First-principles data

- Y2ZrAg (No. 123): r2SCAN meta-GGA plasma frequency ω_p 3.37 eV, RMS Fermi velocity 3.78 ×10⁵ m/s, bulk resistivity × electron mean free path 17.4 ×10⁻¹⁶ Ω m², ω_p,min 3.26 eV, maximum plasma frequency 3.42 eV, ρλ along the most favorable axis 16.6 ×10⁻¹⁶ Ω m²
- La5Ag2Zn (No. 140): r2SCAN meta-GGA plasma frequency ω_p 2.29 eV, RMS Fermi velocity 2.21 ×10⁵ m/s, bulk resistivity × electron mean free path 22.8 ×10⁻¹⁶ Ω m², ω_p,min 2.22 eV, maximum plasma frequency 2.42 eV, ρλ along the most favorable axis 21.5 ×10⁻¹⁶ Ω m²
- CaLaIr (No. 62): r2SCAN meta-GGA plasma frequency ω_p 1.45 eV, RMS Fermi velocity 2.57 ×10⁵ m/s, bulk resistivity × electron mean free path 65.4 ×10⁻¹⁶ Ω m², ω_p,min 1.28 eV, maximum plasma frequency 1.68 eV, ρλ along the most favorable axis 51.0 ×10⁻¹⁶ Ω m²
- MgNb2Ni9 (No. 123): r2SCAN meta-GGA plasma frequency ω_p 2.16 eV, RMS Fermi velocity 3.33 ×10⁵ m/s, bulk resistivity × electron mean free path 44.7 ×10⁻¹⁶ Ω m², ω_p,min 1.71 eV, maximum plasma frequency 2.36 eV, ρλ along the most favorable axis 38.2 ×10⁻¹⁶ Ω m²